DFT results

* Mg4ZnS2TeSe2 in Cm: PBEsol transverse sound velocity vt of the polycrystalline aggregate 2.249 km s⁻¹, ΘD (elastic) 257.2 K
* HgMg3Te2Se2 in Amm2: SevenNet-0+D3(BJ) (machine-learned potential) transverse sound velocity vt of the polycrystalline aggregate 1.582 km s⁻¹, ΘD (elastic) 171.3 K
* ordered Zn0.4Cd0.6S0.6Te0.4 in C2: Stillinger-Weber (force field) transverse sound velocity vt of the polycrystalline aggregate 2.385 km s⁻¹, ΘD (elastic) 267.6 K
* Ag3Pd5Ni2 intermetallic in Pm: EAM (force field) transverse sound velocity vt of the polycrystalline aggregate 1.961 km s⁻¹, ΘD (elastic) 268.4 K
* lanthanum yttrium scandium oxide La5YSc2O12 in P1: PBEsol transverse sound velocity vt of the polycrystalline aggregate 2.896 km s⁻¹, ΘD (elastic) 386.4 K
* Li2Pb2Se3 in C2/m: PBEsol transverse sound velocity vt of the polycrystalline aggregate 1.546 km s⁻¹, ΘD (elastic) 175.3 K
* mercury zinc cadmium selenide Hg2Zn3CdSe6 in P1: Stillinger-Weber (force field) transverse sound velocity vt of the polycrystalline aggregate 1.970 km s⁻¹, ΘD (elastic) 223.7 K
* MnIr8 intermetallic in I4/mmm: PBEsol transverse sound velocity vt of the polycrystalline aggregate 3.300 km s⁻¹, ΘD (elastic) 454.3 K
* Sn3Ge3SeS3Te2 in Cm: PBEsol transverse sound velocity vt of the polycrystalline aggregate 1.962 km s⁻¹, ΘD (elastic) 223.6 K
* LaTi2Mn3 intermetallic in P4/mmm: r2SCAN (remark: doubtful) transverse sound velocity vt of the polycrystalline aggregate 2.430 km s⁻¹, ΘD (elastic) 301.2 K
* Na2YSbO4 in P2/m: PBEsol transverse sound velocity vt of the polycrystalline aggregate 3.148 km s⁻¹, ΘD (elastic) 433.4 K
* PbGe2Te3 in Cm: r2SCAN transverse sound velocity vt of the polycrystalline aggregate 1.589 km s⁻¹, ΘD (elastic) 166.8 K